Computed values

We ran a collision-limit estimate on r2SCAN-D4//PBE0-D3(BJ) on the gas-phase reaction AuMe3(C2H4) → AuMe3 + C2H4 (remark: not checked against measurements) and found that its log10 k∞ (s⁻¹), upper bound, 200 °C is 10.3, its log10 k∞ (s⁻¹), upper bound, 300 °C is 11.8 and its log10 k∞ (s⁻¹), upper bound, 400 °C is 12.8.

We ran a collision-limit estimate on PBE0-D3(BJ) on the gas-phase reaction BiH2(SH) → BiH2 + SH (remark: not checked against measurements) and found that its log10 k∞ (s⁻¹), upper bound, 200 °C is -8.3, its log10 k∞ (s⁻¹), upper bound, 300 °C is -3.9 and its log10 k∞ (s⁻¹), upper bound, 400 °C is -0.9.

When the gas-phase reaction GaEt3 → GaEt2 + Et is calculated with a collision-limit estimate on PBE0-D3(BJ) (remark: not checked against measurements), the log10 k∞ (s⁻¹), upper bound, 200 °C is -10.9, the log10 k∞ (s⁻¹), upper bound, 300 °C is -5.5 and the log10 k∞ (s⁻¹), upper bound, 400 °C is -1.7.

We ran a collision-limit estimate on r2SCAN-D4//PBE0-D3(BJ) on the gas-phase reaction InCl2(dmae) → InCl2 + dmae (dmae: 2-dimethylaminoethoxo) (remark: not checked against measurements) and found that its log10 k∞ (s⁻¹), upper bound, 200 °C is -17.4, its log10 k∞ (s⁻¹), upper bound, 300 °C is -10.8 and its log10 k∞ (s⁻¹), upper bound, 400 °C is -6.1.

When the gas-phase reaction TiCl4(SMe2) → TiCl4 + Me2S is calculated with a collision-limit estimate on ωB97M(2)//PBE0-D3(BJ) (remark: not checked against measurements; at the collision or kT/h limit), the log10 k∞ (s⁻¹), upper bound, 300 °C is 13.1.

When the gas-phase reaction SiH2(PH3) → SiH2 + PH3 is calculated with a collision-limit estimate on r2SCAN-D4//PBE0-D3(BJ) (remark: not checked against measurements), the log10 k∞ (s⁻¹), upper bound, 200 °C is 3.1, the log10 k∞ (s⁻¹), upper bound, 300 °C is 5.5 and the log10 k∞ (s⁻¹), upper bound, 400 °C is 7.1.

We ran a collision-limit estimate on ωB97M-V//PBE0-D3(BJ) on the gas-phase reaction P(nPr)Cl2 → PCl2 + nPr (remark: not checked against measurements) and found that its log10 k∞ (s⁻¹), upper bound, 200 °C is -12.3, its log10 k∞ (s⁻¹), upper bound, 300 °C is -6.7 and its log10 k∞ (s⁻¹), upper bound, 400 °C is -2.8.

When the gas-phase reaction SbMe3 → SbMe2 + Me is calculated with a collision-limit estimate on r2SCAN-D4//PBE0-D3(BJ) (remark: not checked against measurements), the log10 k∞ (s⁻¹), upper bound, 200 °C is -6.7, the log10 k∞ (s⁻¹), upper bound, 300 °C is -2.4 and the log10 k∞ (s⁻¹), upper bound, 400 °C is 0.7.

When the gas-phase reaction SI2 → SI + I is calculated with a collision-limit estimate on PBE0-D3(BJ) (remark: not checked against measurements; spin-orbit coupling is treated only roughly), the log10 k∞ (s⁻¹), upper bound, 200 °C is -1.3, the log10 k∞ (s⁻¹), upper bound, 300 °C is 1.7 and the log10 k∞ (s⁻¹), upper bound, 400 °C is 3.7.

We ran a collision-limit estimate on CCSD(T)//PBE0-D3(BJ) on the gas-phase reaction Co(SiH3)(CO)4 → Co(CO)4 + SiH3 (remark: not checked against measurements; a large T1 diagnostic) and found that its log10 k∞ (s⁻¹), upper bound, 200 °C is -8.4, its log10 k∞ (s⁻¹), upper bound, 300 °C is -3.6 and its log10 k∞ (s⁻¹), upper bound, 400 °C is -0.2.

When the gas-phase reaction [GaCl]2 → 2 GaCl is calculated with a collision-limit estimate on CCSD(T)//PBE0-D3(BJ) (remark: not checked against measurements), the log10 k∞ (s⁻¹), upper bound, 200 °C is 9.9, the log10 k∞ (s⁻¹), upper bound, 300 °C is 11.0 and the log10 k∞ (s⁻¹), upper bound, 400 °C is 11.8.

We ran a collision-limit estimate on CCSD(T)//PBE0-D3(BJ) on the gas-phase reaction AlMeCl2(AsH3) → AlMeCl2 + AsH3 (remark: not checked against measurements; at the collision or kT/h limit) and found that its log10 k∞ (s⁻¹), upper bound, 400 °C is 13.1.

When the gas-phase reaction IrCp(CO)(PMe3) → IrCp(PMe3) + CO is calculated with a collision-limit estimate on PBE0-D3(BJ) (remark: not checked against measurements), the log10 k∞ (s⁻¹), upper bound, 200 °C is -16.5, the log10 k∞ (s⁻¹), upper bound, 300 °C is -10.4 and the log10 k∞ (s⁻¹), upper bound, 400 °C is -6.1.

We ran a collision-limit estimate on PBE0-D3(BJ) on the gas-phase reaction TiH(NMe2)3 → TiH(NMe2)2 + NMe2 (remark: not checked against measurements) and found that its log10 k∞ (s⁻¹), upper bound, 200 °C is -15.6, its log10 k∞ (s⁻¹), upper bound, 300 °C is -9.4 and its log10 k∞ (s⁻¹), upper bound, 400 °C is -5.0.

We ran a collision-limit estimate on PBE0-D3(BJ) on the gas-phase reaction SeMeI → SeMe + I (remark: not checked against measurements; spin-orbit coupling is treated only roughly) and found that its log10 k∞ (s⁻¹), upper bound, 200 °C is -3.9, its log10 k∞ (s⁻¹), upper bound, 300 °C is -0.5 and its log10 k∞ (s⁻¹), upper bound, 400 °C is 1.9.

When the gas-phase reaction RhCp(CO)(NCMe) → RhCp(CO) + MeCN (NCMe: acetonitrile) is calculated with a collision-limit estimate on ωB97M(2)//PBE0-D3(BJ) (remark: not checked against measurements; a ground state's spin is unsure), the log10 k∞ (s⁻¹), upper bound, 200 °C is 1.7, the log10 k∞ (s⁻¹), upper bound, 300 °C is 4.5 and the log10 k∞ (s⁻¹), upper bound, 400 °C is 6.5.